With LAK on r2SCAN geometries, we obtain for InGaZnO4 (R3m) with Hf on 25% of the Zn sites (3.1×10²¹ cm⁻³) (crystal with Ga and Zn in separate layers, periodic array of neutral dopants, at the undoped r2SCAN lattice, no spin-orbit coupling) (remark: the same calculation in HSE06 missed its lab check) a Drude effective mass in the c direction of the dopant-free host with the same number of electrons in rigid bands of 1.04 m₀ and an optical effective mass normal to c of the undoped host at the same electron density in the rigid-band approximation of 0.694 m₀.
With DFT (r2SCAN), we obtain for P6_3mc GaN with a substitutional Sn_Ga concentration of 6.1×10²⁰ cm⁻³ (1.39% of Ga sites) (periodic array of neutral dopants, at the undoped r2SCAN lattice, no spin-orbit coupling) (remark: the same calculation in HSE06 missed its lab check) a Drude effective mass in the c direction of the dopant-free host with the same number of electrons in rigid bands of 0.343 m₀ and an optical effective mass normal to c of the undoped host at the same electron density in the rigid-band approximation of 0.386 m₀.
With LAK on r2SCAN geometries, we obtain for P-4m2 Si3Ge with 3.8×10²⁰ In atoms/cm³ occupying 1.04% of the Si positions (ordered alloy, periodic array of neutral dopants, site beside 2 Si and 2 Ge, at the undoped r2SCAN lattice, site symmetry mm2, no spin-orbit coupling) (remark: the same calculation in HSE06 missed its lab check; another form is close in energy, and other methods may prefer it) a rigid-band optical effective mass of the undoped host along the c axis at the same hole density of 0.338 m₀ and a rigid-band basal-plane (⊥ c) hole optical mass of the dopant-free host at the same carrier concentration of 0.341 m₀.
With LAK on r2SCAN geometries, we obtain for 4H-SiC (P63mc) with B on 1.56% of the Si sites (7.6×10²⁰ cm⁻³) (periodic array of neutral dopants, site beside 4 C (hexagonal), at the undoped r2SCAN lattice, site symmetry 3m, no spin-orbit coupling) (remark: the same calculation in HSE06 missed its lab check; another form is close in energy, and other methods may prefer it) a rigid-band optical effective mass of the undoped host along the c axis at the same hole density of 1.04 m₀ and a rigid-band basal-plane (⊥ c) hole optical mass of the dopant-free host at the same carrier concentration of 1.12 m₀.
With LAK on r2SCAN geometries, we obtain for 4H-SiC (P63mc) with As on 2.08% of the Si sites (1.0×10²¹ cm⁻³) (periodic array of neutral dopants, site beside 4 C (quasi-cubic), at the undoped r2SCAN lattice, site symmetry 3m, no spin-orbit coupling) (remark: the same calculation in HSE06 missed its lab check; another form is close in energy, and other methods may prefer it) a Drude effective mass in the c direction of the dopant-free host with the same number of electrons in rigid bands of 0.625 m₀ and an optical effective mass normal to c of the undoped host at the same electron density in the rigid-band approximation of 0.387 m₀.
Calculations on P-4m2 Si3Ge with 2.5×10²⁰ Sb atoms/cm³ occupying 2.08% of the Ge positions (ordered alloy, periodic array of neutral dopants, at the undoped r2SCAN lattice, no spin-orbit coupling) with TASK on r2SCAN geometries (remark: the same calculation in HSE06 missed its lab check) yield a Drude effective mass in the c direction of the dopant-free host with the same number of electrons in rigid bands of 0.321 m₀ and an optical effective mass normal to c of the undoped host at the same electron density in the rigid-band approximation of 0.557 m₀.
Calculations on InGaZnO4 (R3m) doped with hafnium to 7.7×10²⁰ atoms/cm³ (6.25% of the gallium sites) (crystal with Ga and Zn in separate layers, periodic array of neutral dopants, at the undoped r2SCAN lattice, no spin-orbit coupling) with TASK on r2SCAN geometries (remark: the same calculation in HSE06 missed its lab check) yield a Drude effective mass in the c direction of the dopant-free host with the same number of electrons in rigid bands of 0.414 m₀ and an optical effective mass normal to c of the undoped host at the same electron density in the rigid-band approximation of 0.396 m₀.
Calculations on 2H-MoSe2 (space group P63/mmc) with V replacing 2% of the Mo atoms (3.2×10²⁰ cm⁻³) (bulk layered crystal, periodic array of neutral dopants, at the undoped r2SCAN+rVV10 lattice, no spin-orbit coupling) with TASK on r2SCAN+rVV10 geometries (remark: the same calculation in HSE06 missed its lab check) yield a rigid-band optical effective mass of the undoped host along the c axis at the same hole density of 1.13 m₀ and a rigid-band basal-plane (⊥ c) hole optical mass of the dopant-free host at the same carrier concentration of 0.826 m₀.
Calculations on 4H-SiC (P63mc) doped with arsenic to 1.0×10²¹ cm⁻³ (2.08% of the carbon sites) (periodic array of neutral dopants, site beside 4 Si (hexagonal), at the undoped r2SCAN lattice, site symmetry 3m, no spin-orbit coupling) with LAK on r2SCAN geometries (remark: the same calculation in HSE06 missed its lab check; another form is close in energy, and other methods may prefer it) yield a Drude effective mass in the c direction of the dopant-free host with the same number of electrons in rigid bands of 0.625 m₀ and an optical effective mass normal to c of the undoped host at the same electron density in the rigid-band approximation of 0.387 m₀.
With LAK on r2SCAN geometries, we obtain for Br-substituted ZnO (P63mc, O-site dopant fraction 2.78%, dopant concentration 1.2×10²¹ cm⁻³) (periodic array of neutral dopants, at the undoped r2SCAN lattice, no spin-orbit coupling) (remark: the same calculation in HSE06 missed its lab check) a Drude effective mass in the c direction of the dopant-free host with the same number of electrons in rigid bands of 0.458 m₀ and an optical effective mass normal to c of the undoped host at the same electron density in the rigid-band approximation of 0.475 m₀.
With TASK on r2SCAN+rVV10 geometries, we obtain for 2H-phase MoS2 (P63/mmc) with 12.5% substitution of Ta for Mo (dopant density 2.3×10²¹ cm⁻³) (bulk layered crystal, periodic array of neutral dopants, at the undoped r2SCAN+rVV10 lattice, no spin-orbit coupling) (remark: the same calculation in HSE06 missed its lab check) a rigid-band optical effective mass of the undoped host along the c axis at the same hole density of 1.17 m₀ and a rigid-band basal-plane (⊥ c) hole optical mass of the dopant-free host at the same carrier concentration of 0.853 m₀.
Calculations on hexagonal SiC (4H, P6₃mc) containing 7.6×10²⁰ N atoms/cm³ in place of 1.56% of the C atoms (periodic array of neutral dopants, site beside 4 Si (quasi-cubic), at the undoped r2SCAN lattice, site symmetry 3m, no spin-orbit coupling) with HSE06 on r2SCAN geometries (remark: this method missed its lab check; another form is close in energy, and other methods may prefer it) yield a Drude effective mass in the c direction of the dopant-free host with the same number of electrons in rigid bands of 0.559 m₀ and an optical effective mass normal to c of the undoped host at the same electron density in the rigid-band approximation of 0.364 m₀.